Simulation summary

Formula  System  Functional  Remark  Change in adsorption energy from the clean surface (positive if weaker) [eV]
Ru(chd)(CO)3 adsorbed on Al-terminated RuAl(100) precovered with 14.9 Al per nm²  1.61 nm² cell, chd: 1,3-cyclohexadiene  RPBE//rev-vdW-DF2  the same calculation in rev-vdW-DF2 missed its lab check on clean surfaces; the surface itself rearranges; the layer is metastable; it binds differently on the clean surface  0.28
N2H4 adsorbed on Mo(110) precovered with 1.7 (Cp) per nm²  1.75 nm² cell  optB88-vdW//rev-vdW-DF2  the same calculation in rev-vdW-DF2 missed its lab check on clean surfaces; the clean surface's cell may differ in width  0.30
Si₂H₆ coadsorbed with a pre-existing Cp adlayer (1.9 per nm²) on Ni/Si-terminated NiSi(111)  supercell area of 1.54 nm²  rev-vdW-DF2  this method missed its lab check on clean surfaces; an adsorbed state may be short-lived; the clean surface's cell may differ in width; it binds differently on the clean surface  -0.02
Ru(acetylacetonato)3 on (0001)-oriented Ru with predeposited Si at an areal density of 12.6 atoms/nm²  1.59 nm² cell, acac: acetylacetonate  rev-vdW-DF2  this method missed its lab check on clean surfaces; the surface itself rearranges; an adsorbed state may be short-lived; the layer has a lower arrangement that the search missed; the search may have missed a lower arrangement of the layer; it binds differently on the clean surface  2.28
atomic Al adsorbed on Al-terminated θ-CuAl2(001) precovered with 2.7 dmap per nm²  1.83 nm² cell, dmap: 1-dimethylamino-2-propoxide  r2SCAN+rVV10//rev-vdW-DF2  the same calculation in rev-vdW-DF2 missed its lab check on clean surfaces; the surface itself rearranges; the search may have missed a lower arrangement of the layer; the clean surface's cell may differ in width  0.20
NH₂ adsorbed on the MeCp-precovered Ir(111) surface (1.2 MeCp/nm²)  supercell area of 1.61 nm²  RPBE//rev-vdW-DF2  the same calculation in rev-vdW-DF2 missed its lab check on clean surfaces; the clean surface's cell may differ in width  0.17
cyclo[C(CHCH3)CHCHCHCH] adsorbed on Si-terminated CoSi2(111) precovered with 16.1 Si per nm²  supercell area of 1.49 nm²  optB88-vdW//rev-vdW-DF2  the same calculation in rev-vdW-DF2 missed its lab check on clean surfaces; the clean surface's cell may differ in width  -0.47
adsorbed SiHCl₃ on the Si-terminated (111) surface of C54-phase TiSi₂ at a preadsorbed Si coverage of 8.8 atoms nm⁻²  supercell area of 1.36 nm²  RPBE//rev-vdW-DF2  the same calculation in rev-vdW-DF2 missed its lab check on clean surfaces; a pose with a barely broken bond is lower; an adsorbed state may be short-lived  0.03
atomic H adsorbed on Rh(111) precovered with 2.5 (Cp) per nm²  1.57 nm² cell  rev-vdW-DF2  this method missed its lab check on clean surfaces; the clean surface's cell may differ in width  0.07
Ni(acac)2 adsorbed on Al/Ni-terminated NiAl(110) precovered with 12.2 Al per nm²  1.64 nm² cell, acac: acetylacetonate  rev-vdW-DF2  this method missed its lab check on clean surfaces; an adsorbed state may be short-lived; it binds differently on the clean surface  -1.50
MoCl5 adsorbed on Si-terminated tetragonal MoSi2(112) precovered with 16.9 Si per nm²  1.24 nm² cell  RPBE//rev-vdW-DF2  the same calculation in rev-vdW-DF2 missed its lab check on clean surfaces; the surface itself rearranges; the layer rearranges into a lower form than its reference; an adsorbed state may be short-lived; the layer has a lower arrangement that the search missed  0.09